{"formula": "CaCl2", "sg": "P42/mnm", "xc": "DFT-r2SCAN", "theoretical direct gap E_g,dir [eV]": 5.946, "experimental value": "CaCl2 (Pnnm): band gap = 10.5 eV (single crystal, XPS and quantum yield)"}
{"formula": "WMoO6", "sg": "Pm", "case": "+1.2% uniaxial strain along [010]", "xc": "rev-vdW-DF2", "theoretical direct gap E_g,dir [eV]": 2.262}